Simulation summary

crystal, case, functional, remark, result
amorphous SiO2 with 4.1 OH per nm², "reaction OH* + EtOH → OEt* + H2O (EtOH = ethanol), 1.45 nm² cell", HSE06-D3(BJ)//r²SCAN+rVV10, not checked against measurements; one patch of a glass that a learned potential made; the gaseous product is hardly bound there; the slab has a lower form, reaction energy from the separated reactants to the adsorbed products -0.17 eV
gas-phase dissociative ionization e⁻ + AlMe2(AsH3) → AlMe2⁺ + AsH3 + 2 e⁻, -, B2GP-PLYP-D3(BJ)//ωB97X-D3(BJ), not checked against measurements, thermochemical threshold at 0 K 6.41 eV
the reactant complex of the gas-phase reaction Si(CH3)3(OCH3) + Si(OH)(OSiH3)3 → Si(OH)(CH3)3 + Si(OCH3)(OSiH3)3, singlet; second reactant: a molecular model of a lone silanol; surface modeled: silica, r²SCAN-D4//ωB97X-D3(BJ), not checked against measurements, relative enthalpy at 298 K (vs. separated reactants) -42.5 kJ mol⁻¹
"Cu native-oxide surrogate, Cu2O(100) with 5.6 bridging OH per square nanometer", "reaction O-H* + MoCl5 → O-MoCl4* + HCl at a full inhibitor layer of butanethiol (bound by BuSH + OH* → C4H9S* + H2O; 5.6 per nm²), less one molecule per cell,, 1.43 nm² supercell, gas pressure 10 Pa", transition-state theory on HSE06-D3(BJ)//r²SCAN+rVV10, not checked against measurements; its electronic state is in doubt; with estimated vibrations, "Arrhenius Ea of the reaction from the adsorbed state at 400 °C 1.25 eV; common logarithm of the forward reaction rate coefficient (per second, from the adsorbed state) at 400 °C 3.9; lg(k_rev/s⁻¹), T = 400 °C 9.4; log10 of the reaction probability at 400 °C -2.4"